Computed values

gas-phase abstraction Ir(EtCp)(CO)2 + O → Ir(cyclo[C(CHCH3)CHCHCHCH])(CO)2 + OH; ωB97M-V//ωB97X-D3(BJ) (remark: this method missed its lab check on activation energies); activation enthalpy at 298 K (from separated reactants, triplet path) -29.0 kJ/mol
ligand redistribution ScBr3(g) + SiCl(CH3)3(g) → ScBr2Cl(g) + SiBr(CH3)3(g); ωB97M-V//ωB97X-D3(BJ) (remark: not checked against measurements; the saddle lies below the separated products); activation enthalpy at 298 K (from separated reactants, singlet path) -6.5 kJ/mol
gas-phase silylation Co(tmeda)Cl2 + SiH2Cl2 → Co(SiHCl2)(tmeda)Cl + HCl, tmeda: tetramethylethylenediamine; PW6B95-D3(BJ)//ωB97X-D3(BJ) (remark: not checked against measurements); activation enthalpy at 298 K (from separated reactants, quartet path) 131.3 kJ/mol
gas-phase oxidative addition Ir(EtCp)(CO) + SiH2Cl2 → Ir(SiH2Cl)(EtCp)Cl(CO); PW6B95-D3(BJ)//ωB97X-D3(BJ) (remark: the same calculation in ωB97M-V missed its lab check on activation energies; a lower saddle may exist; strong spin-orbit coupling is left out); activation enthalpy at 298 K (from separated reactants, triplet path) 3.9 kJ/mol
ligand redistribution MoI4(g) + Zn(C2H5)2(g) → Mo(C2H5)I3(g) + Zn(C2H5)I(g); r2SCAN-D4//ωB97X-D3(BJ) (remark: not checked against measurements); activation enthalpy at 298 K (from separated reactants, triplet path) -6.1 kJ/mol
ligand redistribution W(CH3)6(g) + GeH4(g) → WH(CH3)5(g) + GeH3CH3(g); r2SCAN-D4//ωB97X-D3(BJ) (remark: not checked against measurements); activation enthalpy at 298 K (from separated reactants, singlet path) 84.5 kJ/mol
gas-phase oxidative addition WCp2 + PH3 → WH(PH2)Cp2; ωB97M-V//ωB97X-D3(BJ) (remark: this method missed its lab check on activation energies; strong spin-orbit coupling is left out); activation enthalpy at 298 K (from separated reactants, triplet path) 109.4 kJ/mol
gas-phase proton-transfer reaction SiF3OH + H2O → SiF2(OH)2 + HF; PW6B95-D3(BJ)//ωB97X-D3(BJ) (remark: the same calculation in ωB97M-V missed its lab check on activation energies); activation enthalpy at 298 K (from separated reactants, singlet path) 88.0 kJ/mol
the gas-phase ligand exchange SnCl2 + SiH(CH3)3 → SnHCl + SiCl(CH3)3; PW6B95-D3(BJ)//ωB97X-D3(BJ) (remark: not checked against measurements); activation enthalpy at 298 K (from separated reactants, singlet path) 56.8 kJ/mol
gas-phase oxidative addition Ru(C2H5)Cp(CO) + PH3 → RuH(C2H5)(PH2)Cp(CO); r2SCAN-D4//ωB97X-D3(BJ) (remark: the same calculation in ωB97M-V missed its lab check on activation energies); activation enthalpy at 298 K (from separated reactants, singlet path) -5.9 kJ/mol
gas-phase abstraction Al(CH3CH(CH3)O)(CH3)2 + Cl → Al(CH3CH(CH3)O)(CH2)(CH3) + HCl; PBE0-D3(BJ)//ωB97X-D3(BJ) (remark: the same calculation in ωB97M-V missed its lab check on activation energies; the saddle lies below the separated products); activation enthalpy at 298 K (from separated reactants, doublet path) -48.0 kJ/mol
gas-phase protolysis MoHCp(CO)3 + HCOOH → MoH(HCOO)(CO)3 + CpH; PW6B95-D3(BJ)//ωB97X-D3(BJ) (remark: the same calculation in ωB97M-V missed its lab check on activation energies); activation enthalpy at 298 K (from separated reactants, singlet path) 171.7 kJ/mol
ligand redistribution TaH(CH3O)4(g) + SiH4(g) → TaH2(CH3O)3(g) + SiH3OCH3(g); r2SCAN-D4//ωB97X-D3(BJ) (remark: not checked against measurements; the saddle lies below the separated products); activation enthalpy at 298 K (from separated reactants, singlet path) 35.2 kJ/mol
abstraction SiH(CH3)3(g) + CH3(g) → SiH(CH2)(CH3)2(g) + CH4(g); PBE0-D3(BJ)//ωB97X-D3(BJ) (remark: the same calculation in ωB97M-V missed its lab check on activation energies); activation enthalpy at 298 K (from separated reactants, doublet path) 36.1 kJ/mol
gas-phase protolysis Ni(CH2CHCH2)Cp + CH3C(O)OH → Ni(CH3C(O)O)Cp + CH3CHCH2; r2SCAN-D4//ωB97X-D3(BJ) (remark: the same calculation in ωB97M-V missed its lab check on activation energies); activation enthalpy at 298 K (from separated reactants, triplet path) 37.5 kJ/mol
ligand redistribution RuCl4(g) + SiH(CH3)3(g) → RuHCl3(g) + SiCl(CH3)3(g); ωB97M-V//ωB97X-D3(BJ) (remark: not checked against measurements; a ground state's spin is unsure); activation enthalpy at 298 K (from separated reactants, singlet path) 24.1 kJ/mol
abstraction SiCl4(g) + GeH3(g) → SiCl3(g) + GeH3Cl(g); ωB97M-V//ωB97X-D3(BJ) (remark: this method missed its lab check on activation energies); activation enthalpy at 298 K (from separated reactants, doublet path) 90.1 kJ/mol
gas-phase reaction Ru(dmpd)2 + Si(OH)(NH2)3 → Ru(OSi(NH2)3)(dmpd) + Hdmpd, second reactant: a molecular model of a silanol on nitride; surface modeled: silicon nitride; Hdmpd: 2,4-dimethyl-1,3-pentadiene, dmpd: 2,4-dimethylpentadienyl; PW6B95-D3(BJ)//ωB97X-D3(BJ) (remark: not checked against measurements; the saddle lies below the separated products); activation enthalpy at 298 K (from separated reactants, singlet path) 61.5 kJ/mol
protonolysis channel of the gas-phase ReF6 + (CH3)2NNH2 reaction leading to Re(CH3N(CH3)NH)F5 + HF; PW6B95-D3(BJ)//ωB97X-D3(BJ) (remark: the same calculation in ωB97M-V missed its lab check on activation energies; strong spin-orbit coupling is left out); activation enthalpy at 298 K (from separated reactants, doublet path) -30.9 kJ/mol
gas-phase silylation Ni(dmap)2 + Si2H6 → Ni(SiH3)(dmap) + SiH3OCH(CH2N(CH3)2)(CH3), dmap: 1-dimethylamino-2-propoxide; PBE0-D3(BJ)//ωB97X-D3(BJ) (remark: not checked against measurements; spin-contaminated); activation enthalpy at 298 K (from separated reactants, singlet path) 52.3 kJ/mol
gas-phase abstraction MoO2(acac)2 + OH → MoO2(CH3C(O)CHC(CH2)O)(acac) + H2O, acac: acetylacetonate; PBE0-D3(BJ)//ωB97X-D3(BJ) (remark: the same calculation in ωB97M-V missed its lab check on activation energies); activation enthalpy at 298 K (from separated reactants, doublet path) -25.7 kJ/mol
gas-phase proton-transfer reaction Ga(CH3)2F + HF → Ga(CH3)F2 + CH4; CCSD(T)//ωB97X-D3(BJ) (remark: the same calculation in ωB97M-V missed its lab check on activation energies; its basis overbinds saddles with such heavy atoms, so the barrier is probably too low); activation enthalpy at 298 K (from separated reactants, singlet path) 33.9 kJ/mol
gas-phase proton-transfer reaction Ta(CH3)2Cl2F + HF → Ta(CH3)Cl2F2 + CH4; CCSD(T)//ωB97X-D3(BJ) (remark: the same calculation in ωB97M-V missed its lab check on activation energies; its basis overbinds saddles with such heavy atoms, so the barrier is probably too low); activation enthalpy at 298 K (from separated reactants, singlet path) 16.2 kJ/mol
the gas-phase ligand exchange Ti(N(CH3)2)2Cl2 + Si2H6 → TiH(N(CH3)2)2Cl + SiH3SiH2Cl; r2SCAN-D4//ωB97X-D3(BJ) (remark: not checked against measurements; the saddle lies below the separated products); activation enthalpy at 298 K (from separated reactants, singlet path) 113.2 kJ/mol